DFT results

Measurements on ZrSiO4 (I41/amd) find an electronic permittivity of 3.84 (zircon, above 10^12 Hz), a refractive index of 1.95 (zircon, average) and a size of the birefringence of 0.06 (zircon, single crystal, high zircon (non-metamict)). zircon-type ZrSiO4 was studied in GGA-PBEsol, where its average ε_∞ equals 4.222, its zero-frequency electronic refractive index (directional average) equals 2.055 and its birefringence (n_e − n_o) equals 0.059.